First-principles data

- AlIn₂P₃ (P3m1, trigonal): PET-OMAD-S+D3(BJ) (machine-learned potential) bulk modulus B 74 GPa
- Nb₃O₈W (C2/m, monoclinic), +0.75% uniaxial strain along [010]: GGA-PBEsol energy difference ΔE with respect to the unstrained lattice 0.558 meV per atom, tension-positive uniaxial stress 2.102 GPa
- AgCo (Cmmm, orthorhombic): r²SCAN total magnetic moment per atom 0.96 μ_B/atom
- L12 AgPt₃, -4.5% uniaxial strain along [001]: r²SCAN density ρ 18.45 g cm⁻³, mean nearest-neighbour (NN) spacing 2.777 Å, smallest first-neighbour distance of silver 2.777 Å, maximum first-shell Ag–neighbour separation r_max 2.868 Å, average lateral strain 2.094 %
- Mo₆NiS₈ (R3̄, rhombohedral), at 8 GPa: GGA-PBEsol average DOS within approximately ±0.4 eV of the Fermi level 0.591 states/eV per atom, maximum atom-resolved spin moment 0.000 μ_B
- InVO4 (I41/a): GGA-PBEsol static relative permittivity 21.2
- B₂CoNb₂ (P4/mnc, tetragonal): GGA-PBE maximum atom-resolved spin moment 1.180 μ_B
- Cd₅S₅SeZn (P3m1, trigonal): PET-OMAD-S (machine-learned potential) (remark: without LO-TO splitting) highest optical phonon frequency at Γ 317 1/cm
- SrSnBi2 (I4/mmm), -0.8% uniaxial strain along [110]: GGA-PBEsol lattice parameter along the a axis 4.812 Å, c 20.82 Å, density ρ 8.603 g cm⁻³, mean nearest-neighbour (NN) spacing 3.392 Å, smallest first-neighbour distance of bismuth 3.389 Å, maximum first-shell Bi–neighbour separation r_max 3.624 Å
- Pt (Fm-3m): r²SCAN N(EF) 1.926 states/eV per atom, average band velocity magnitude at EF 4.076 10⁵ m/s
- IMgPZn (P3m1, trigonal), at 8 GPa: GGA-PBEsol average electron effective mass 0.20 m0
- rhombohedral BiFeO3 (R3c): GGA-PBEsol (remark: without LO-TO splitting) highest optical phonon frequency at Γ 562 1/cm; vs lab value: highest zone-centre phonon 598.84 cm⁻¹ (R3c, E mode, highest Raman-active mode)
- AlAs₄BGa₂ (Pm, monoclinic): HSE06@PBE computed band gap 0.89 eV
- ordered Sn₀.₅Ge₀.₅S₀.₅Te₀.₅ (R3m, rhombohedral), +1.12% shear strain between [1-100] and [0001]: r2SCAN+rVV10 average electron effective mass 0.20 m0
- Ni₂Ta (I4/mmm, tetragonal): GGA-PBE lowest zone-centre optic mode frequency (negative when imaginary) 169.1 1/cm
- Hf₂O₈TiV (P2, monoclinic), -1.2% uniaxial strain along [010]: MACE-MPA-0 (machine-learned potential) energy difference ΔE with respect to the unstrained lattice 0.880 meV per atom, tension-positive uniaxial stress -1.798 GPa